First-principles data

Crystal  Case  Functional  Remark  Core-level Al 2p3/2 binding energy (from the Fermi level, calibrated to one measured line) [eV]  Core-level Al 2p3/2 binding-energy shift (relative to the substrate's own line) [eV]  Initial-state part of the Al 2p3/2 shift (relative to the substrate's own line) [eV]  Final-state (screening) part of the Al 2p3/2 shift (relative to the substrate's own line) [eV]
bare Al(111)  surface Al atom (bonded to 9 Al, and to I of the adsorbate; 0.2 Å above the adsorbate-free surface's top heavy atom; one of 2 alike) beside intact adsorbed SiH2I2, coverage 0.91 per nm²  r2SCAN ΔSCF on r2SCAN+rVV10 geometries  its lab check passed, but had no case like this  72.91  0.26  0.28  -0.02